Computed values

LC-ωPBE-D3(BJ)/SMD//B3LYP-D4 with no outer waters gives the aqueous conversion of [AsO2(C3H2O4)(OH)]²⁻ (tetrahedral, singlet, ligand bound by 1 carboxyl O) to [As(C3H2O4)(OH)5]²⁻ (octahedral, singlet, ligand bound by 1 carboxyl O) (balanced by liquid water; ligand, in any protonation state: malonate) (remark: not checked against measurements) a standard Gibbs energy change at 25 °C of 22.8 kJ/mol. HSE06 predicts that C replacing O near the amorphous SiO₂/amorphous InGaZnO₄ interface (structural model 2) (3.4 angstroms inside the InGaZnO₄ (amorphous) from interface 2) (remark: one site in one model; one charge is only metastable; the glass itself may hold the carrier; the defect moves or rebonds away from this site; includes a wider rearrangement of the stack; an unsure charge correction; its depth differs with its charge; this method missed its lab check) has a transition level above valence band of amorphous InGaZnO4 (+6/+5) of 3.40 eV. PBEsol (partly with r2SCAN force constants) + T-matrix and Boltzmann transport gives Al in an interstitial position in zincblende GaSb (q = +1, n_def = 1 × 10²⁰ cm⁻³, no scattering by free carriers) (remark: the same calculation in r2SCAN missed its lab check on dopants that give free carriers; the defect's scattering is probably a little low; from a small supercell, whose images affect the defect strongly; the host's gap nearly or wholly closes in this functional) a lattice thermal conductivity at 200 K of 26.2 W/(m K), a lattice thermal conductivity at 400 K of 14.0 W/(m K) and a lattice thermal conductivity at 600 K of 9.26 W/(m K). r2SCAN ΔSCF on r2SCAN+rVV10 geometries gives a C atom (bonded to 3 H and In; C-In 2.18 Å) of intact adsorbed (3-dimethylaminopropyl)dimethylindium on amorphous InGaZnO₄ with 6.9 OH groups/nm² (adsorbate coverage of 0.86 per nm²) (remark: its lab check passed, but had no case like this; one small patch, and a learned potential made the glass; the surface is metastable, as it has a lower form; partly dissociated, with a bond stretched by over 18%; a bond of the surface opens) a core-level C 1s binding energy (from the vacuum level of the adsorbate-free surface, calibrated to one measured line) of 288.13 eV. PBEsol gives RuSi [Pm-3m, No. 221] (tensile axis ∥ [210], all other σij = 0) (remark: not checked against measurements; in r2SCAN an instability sets in before the peak) an engineering tensile strain at the peak stress of 17.5 %. r2SCAN+rVV10 predicts that a 2-atom Re cluster on the bare m-HfO₂(-111) surface (unreacted adsorbed state) (remark: this method missed its lab check; rests on an intact structure that is metastable against reacting with the surface; the heaped form may be barely stable, or a saddle) has an energy of the heaped or upright form less the flat-lying form of 0.96 eV. PBEsol predicts that Fe migration by the interstitial mechanism in Si2N2O [Cmc21] (path: the lowest for long-range travel along one line, charge +2) (remark: the supercell may bias an open shell's anisotropy; not checked against measurements) has a slope of the migration barrier with tensile biaxial strain in the (001) plane of -147 meV/% and a slope of the migration barrier with tensile strain under uniaxial stress along [100] of 12 meV/%. PBEsol predicts that an As-for-Te substitution in ZnTe [F-43m, No. 216] (in the q = -1 charge state) has an on-site force constant of As (in any direction) of 10.5 eV/Å². PBEsol on HSE06 geometries gives a Ga-for-Al substitution adjacent to a Li-for-Al substitution in 2H-AlN (charge +1, spin 3/2, about Cs symmetry, nucleus: N with 3 Al at 1.87 Å and 1 Li at 2.01 Å, 3.28 Å from the atom with the most spin) an isotropic ¹⁴N hyperfine coupling a of 3.73 MHz, an axial ¹⁴N hyperfine coupling b (A∥ = a + 2b) of 3.91 MHz, a quadrupole coupling eQVzz/h of ¹⁴N of 1.62 MHz and a net spin on the atom (in its Voronoi cell) of 0.309 electrons. PBEsol predicts that the P21/c monoclinic phase of HfO₂ with La dopants on 6.25% of cation sites and Ta co-dopants on 6.25% (film constrained in plane to the (001) net of the polar phase, biaxially strained by +2%, own lowest-energy orientation, alloy modeled by one Hf₂₈La₂Ta₂O₆₄ SQS) (remark: not checked against measurements) has an energy relative to the polar Pca21 film of -72.3 meV per formula unit. r²SCAN predicts that a native B interstitial in cubic BN (charge -1, Cs but nearly C2v symmetry, local vibrational mode: the 3rd highest of 3) has a share of the mode's kinetic energy (on the defect's B) of 0.52, a share of the mode's kinetic energy (on a B 1.52 Å from the defect's B, the higher in share of 2 such) of 0.23, a share of the mode's kinetic energy (on a B 1.52 Å from the defect's B, the lower in share of 2 such) of 0.23 and an angle of the motion from a ⟨110⟩ direction (for the defect's B) of 2 degrees. HSE06 gives a S-for-O substitution in α-quartz GeO₂ (charge +1, spin 1/2, about C1 symmetry, nucleus: O with 2 Ge at 1.75 to 1.76 Å, 2.94 Å from the atom with the most spin) (remark: a lower, rearranged state exists) an isotropic ¹⁷O hyperfine coupling a of -22.6 MHz, an axial ¹⁷O hyperfine coupling b (A∥ = a + 2b) of -6.10 MHz, a quadrupole coupling eQVzz/h of ¹⁷O of -7.23 MHz, a field-gradient asymmetry η of 0.73, a net spin on the atom (in its Voronoi cell) of 0.040 electrons and a net s spin on the atom (in its PAW sphere) of 0.003 electrons. LAK on r2SCAN geometries predicts that a Ga atom (bonded to 4 O; 3.80 Å from the defect) at an O vacancy (charge 0; the missing O was bonded to 2 Ga; nearest metals Ga at 1.4 Å, Ga at 1.6 Å, Ga at 2.7 Å, Ga at 3.6 Å and Ga at 3.6 Å) in am-Ga₂O₃ (remark: such values missed their lab check; a learned potential made the glass) has a quadrupole coupling C_Q of ⁷¹Ga of -19.0 MHz. r²SCAN predicts that a Hf-for-Si substitution adjacent to a P-for-Si substitution in α-quartz SiO₂ (lowest formation energy configuration for each q) (remark: not checked against measurements) has a lowest principal value of the elastic dipole (positive if it expands the crystal) (charge +1, Fermi level at the valence band top) of -3.4 eV, a middle principal value of the elastic dipole (positive if it expands the crystal) (charge +1, Fermi level at the valence band top) of 3.6 eV and a highest principal value of the elastic dipole (positive if it expands the crystal) (charge +1, Fermi level at the valence band top) of 8.8 eV. r²SCAN predicts that an In atom (with a share of the trapped electrons; neighbours O at 2.08, 2.12 and 2.13 Å; nearest metal Ga at 2.65 Å; 2.03 Å from the defect) at an O vacancy holding one H (charge -1; as H on metal; the missing O was bonded to 1 In, 1 Ga and 1 Zn; nearest metals Ga at 1.5 Å, Zn at 1.9 Å, In at 2.0 Å, Zn at 3.4 Å and Zn at 3.7 Å) in amorphous multicomponent oxide with In, Ga and Zn cations in a mole ratio of 2:1:2 (remark: such values missed their lab check, which had only other elements; a learned potential made the glass; it may ionize in a larger cell; metals trap two of the electrons, and in HSE06 such forms are almost never as stable as charge +1) has a quadrupole coupling C_Q of ¹¹⁵In of -311 MHz and a field-gradient asymmetry η of 0.13. harmonic transition-state theory on r2SCAN+rVV10//rev-vdW-DF2 gives the reaction Ta(CH3OH)N* → TaN* + CH3OH* on N-terminated ε-TaN(10-11) (remark: the same calculation in rev-vdW-DF2 missed its lab check on barriers) a log10 of the forward rate constant in s⁻¹ (200 °C) of 2.5, a log10 of the forward rate constant in s⁻¹ (300 °C) of 4.3, a log10 of the forward rate constant in s⁻¹ (400 °C) of 5.5 and a log10 of the backward rate constant in s⁻¹ (300 °C, per site at unit coverages) of 3.7. transition-state theory on HSE06-D3(BJ)//r2SCAN+rVV10 gives the ligand transfer F* + BBr3 → Br* + BFBr2, which hands Br to a top Ga atom (originally bonded to 5 F) on GaF3(01-12) at its fivefold site (2.01 nm² cell) (remark: r2SCAN+rVV10 missed its lab check on barriers; a lower path may exist; the products lie above the transition state; the saddle may be that of another motion) a log10 of the rate constant of crossing the barrier in s⁻¹ (from the adsorbed state, 150 °C) of 10.8, a log10 of the rate constant of crossing the barrier in s⁻¹ (from the adsorbed state, 250 °C) of 11.2 and a log10 of the rate constant of crossing the barrier in s⁻¹ (from the adsorbed state, 350 °C) of 11.5. DD-RSH-CAM predicts that a Ce-for-Zr substitution in ordered Hf₀.₅Zr₀.₅O₂ [Cmmm, No. 65] (remark: not converged with the cell's size; less sure for a partly filled d or f shell; the carriers may be the host's own; a charge may not be stable; not checked against measurements) has a transition level above valence band (+1/0) of 0.97 eV and a transition level below conduction band (+1/0) of 5.55 eV. optB86b-vdW on r2SCAN geometries predicts that Na diffusion via vacancies in IrAl [Pm-3m, No. 221] (Ir-site substitutional–vacancy pair, vacancy also on the Ir site) (remark: the same calculation in r2SCAN missed its lab check; an upper bound) has an activation energy of diffusion at a fixed vacancy concentration of 4.61 eV. HSE06 ΔSCF on r2SCAN+rVV10 geometries gives an O atom (in ClOS; bonded to S, and to Zr of the surface) of reacted SOCl2 (split into ClOS (on O and Zr) and Cl (on Zr)) on bare monoclinic-phase ZrO₂ (-111) substrate (adsorbate coverage of 0.75 per nm²) (remark: not checked against measurements; other products may be lower) a core-level O 1s binding-energy shift (relative to O bonded to S in gaseous SOCl2) of -1.39 eV. a mean-field microkinetic model on rev-vdW-DF2 (worse than guessing on published processes) predicts that Rh-on-Rh(111) thermal ALD with Rh[MeC(NMe)2](CO)₂ and Si₂H₆ half-cycles (doses: 10 Pa for 2 s then 100 Pa for 10 s, with 5 s purges, Me-amd: N,N'-dimethylacetamidinate) (remark: this model missed its lab check; the model has no sink for the precursor's carbon, so any that stays limits growth; no growth of Rh, with solid Si favoured; that may be false, as this functional puts deposition too far uphill) has a net Rh growth per cycle (200 °C) of 0.0063 atoms/nm². RPBE//rev-vdW-DF2 gives Si2H6 adsorbed on Si/Ti-terminated Ti5Si3(0001) (remark: the same calculation in rev-vdW-DF2 missed its lab check on binding energies; the program warned about an electronic state) a harmonic free energy of adsorption at 10 Pa (200 °C) of -0.47 eV, a harmonic free energy of adsorption at 10 Pa (300 °C) of -0.21 eV and a harmonic free energy of adsorption at 10 Pa (400 °C) of 0.04 eV. r2SCAN + one-dimensional multiphonon theory with HSE06 coupling predicts that a substitutional As dopant adjacent to a substitutional Sb dopant in diamond cubic Si [Fd-3m, No. 227] (overall spin moment 0 μB when the defect charge is +2, 1 μB when it is +1) (remark: the pair isn't bound at some charges; from an extrapolated curve; other routes probably dominate; such values missed their lab check badly, and real capture can be far faster) has a direct multiphonon capture cross-section at 300 K (electron capture at charge +2) of 6.9e-20 cm². r²SCAN gives an O vacancy (charge +1; the missing O was bonded to 2 Ga and 1 Zn; nearest metals Ga at 1.6 Å, Zn at 1.8 Å, Ga at 3.1 Å, Zn at 3.3 Å and Ga at 3.5 Å) in amorphous oxide of Ga and Zn in the atomic ratio 2:1 (remark: not checked against measurements; a learned potential made the glass; this form is never the stable one in HSE06) a standard deviation of the whole ESR pattern from In, Ga and H hyperfine splittings of 90.1 mT, a standard deviation of the whole ESR pattern from In, Ga and H hyperfine splittings (without the nucleus that adds most) of 4.7 mT and a participation ratio of the spin (as a share of a cell of about 170 atoms) of 0.034. DD-PBE0 on HSE06 geometries predicts that a P-for-Si substitution adjacent to a Ti-for-Hf substitution in zircon-type HfSiO₄ (charge -1, spin 1, about Cs symmetry, nucleus: Hf with 8 O at 2.12 to 2.31 Å, 3.6 Å from the atom with the most spin) (remark: hardly checked against measurements for such a metal; the isotropic part lacks core polarization) has an isotropic ¹⁷⁷Hf hyperfine coupling a of 2.20 MHz and an axial ¹⁷⁷Hf hyperfine coupling b (A∥ = a + 2b) of 0.12 MHz. CCSD(T)//ωB97X-D3(BJ) gives the gas-phase ion-pair formation e⁻ + MoO2(NMe2) → MoO2⁻ + NMe2⁺ (rearranged) + e⁻ (remark: not checked against measurements; some of this molecule's thresholds have a large triples correction) a thermochemical threshold energy at 0 K of 7.70 eV. r²SCAN predicts that the 16 O atoms (those within 4 Å of the defect) at an O vacancy holding one H (charge -1; as H on metal; the missing O was bonded to 2 Ga and 2 Zn; nearest metals Zn at 1.6 Å, Ga at 1.8 Å, Ga at 2.1 Å, Zn at 2.2 Å and Ga at 3.2 Å) in amorphous oxide of Ga and Zn in the atomic ratio 5:1 (remark: not checked against measurements; a learned potential made the glass; metals trap two of the electrons; without the cell's charged background, about 0.2 eV higher per unit of positive charge) has a mean initial-state O 1s binding-energy shift (relative to the same atoms without the defect) of -0.19 eV. r2SCAN+rVV10 with HSE06 band edges + a polaron self-interaction correction predicts that Zr on Al's site in Al2SbAs [P-4m2] (an ordered alloy, in the growth that favours it most, with chemical potentials relative to the elements of -1.66 eV for Zr and -0.15 eV for Al) (remark: not checked against measurements) has a formation energy with Fermi level at valence band top (charge 0) of 2.45 eV. r2SCAN molecular dynamics predicts that the recoil ejection of O from the surface of bare (10-10) surface of wurtzite ZnO (7.89 eV recoil of the topmost O atom (3 O-Zn bonds to the surface) at 25° to the outward normal, random open azimuth, 1.34 nm² supercell, 0 K, one trajectory) has a kinetic energy of the O along the normal (at 6.59 fs) of 5.67 eV, a kinetic energy of the O along the normal (at 12.87 fs) of 4.00 eV, a kinetic energy of the O along the normal (at 20.38 fs) of 2.32 eV, a kinetic energy of the O along the normal (at 32.36 fs) of 1.34 eV, a kinetic energy of the O along the normal (at 46.27 fs) of 0.74 eV and a kinetic energy of the O along the normal (at 64.04 fs) of 0.45 eV. LDA predicts that wurtzite AlN with O on 6.25% of the anion sites and compensating vacancies on 2.08% of the cation sites ((0001) film at +3% biaxial strain, Al47N45O3 cell, lowest unconstrained path found for polarization reversal in 48 formula units) (remark: not checked against measurements) has a switching barrier of 70.3 meV per formula unit. optB88-vdW//rev-vdW-DF2 gives the reaction Ir(acac)3(g) + 3/4 CH3OH(g) → Ir(s) + 3 Hacac(g) + 3/4 CO(g) (Hacac: acetylacetone (enol), acac: acetylacetonate) (remark: this method missed its lab check, putting depositions too far uphill) an electronic reaction energy of 0.11 eV, a reaction free energy with each gas at 1 bar (200 °C) of -1.86 eV, a reaction free energy with each gas at 1 bar (300 °C) of -2.22 eV and a reaction free energy with each gas at 1 bar (400 °C) of -2.58 eV. LAK on r2SCAN geometries gives an O atom (bonded to 1 Ga and 3 Zn; 3.41 Å from the defect) at an O vacancy (charge 0; the missing O was bonded to 1 Ga and 3 Zn; nearest metals Ga at 1.5 Å, Zn at 1.6 Å, Zn at 2.7 Å, Zn at 2.8 Å and Zn at 3.1 Å) in amorphous oxide of Ga and Zn in the atomic ratio 1:5 (remark: such values missed their lab check; a learned potential made the glass) a quadrupole coupling C_Q of ¹⁷O of 1.65 MHz.